First-principles data

a film of CaCd$_{2}$Sb$_{2}$(0001) [P$\bar{3}$m1] on Ge(111) [Fd$\bar{3}$m] was studied in r²SCAN+rVV10 with HSE06 band edges, where its valence band step from Ge to CaCd$_{2}$Sb$_{2}$ equals 0.0969 eV and its conduction band step from Ge to CaCd$_{2}$Sb$_{2}$ equals 0.00516 eV.